| formula | space group | system | functional | result |
|---|---|---|---|---|
| Sc-Cu-Zn compound Sc₈Cu₂Zn | C2/m | - | r²SCAN | Curie-Weiss temperature θ_CW 78 K |
| Fr2LiAmCl6 | Fm-3m | - | r2SCAN+rVV10 | magnetic moment on the americium atom 5.72 μ_B |
| Sc-Co-Sn compound Sc₂Co₃Sn | P6₃/mmc | - | r2SCAN + SOC | magneto-crystalline anisotropy energy density K_MCA -0.90 MJ/m³; E_MAE -0.18 meV per magnetic atom |
| Ag₂CdSnSeS₃ | Cm | fluorine dopant on a sulfur site, site 2a at 0.86 0 0.72 | DD-RSH-CAM | (1+/1-) CTL above the VBM 1.35 eV; (1+/1-) CTL below the CBM 0.14 eV |